Calculated properties

the gas-phase reaction Nb(CH3O)5 → Nb(CH3O)4 + CH3O / a collision-limit estimate on CCSD(T)//PBE0-D3(BJ) with Lindemann falloff (remark: not checked against measurements) / log10 of an upper bound on the rate constant in s⁻¹ at 300 °C, in 100 Pa of N$_2$ -15.9
Al atom dissolved interstitially in amorphous ZnSnO$_3$, charge state +3, averaged over cells / HSE06 on r²SCAN geometries (remark: not checked against measurements; a learned potential made the glass) / E$_m$ for migration 10 Å away from the lowest-energy site 2.64 eV
gas-phase reaction WOF4(NMe3) → WOF4 + NMe3 / r²SCAN-D4//PBE0-D3(BJ) (remark: this method missed its lab check) / BDE_298 105.6 kJ/mol
5-layer stack of BN in Ab Ca Ab Ca Ac stacking, sites labeled bottom to top, uppercase for anions and lowercase for cations / rev-vdW-DF2 (remark: not checked against measurements) / VBM relative to the vacuum level above -6.040 eV / CBM energy referenced to the top-surface vacuum level -1.753 eV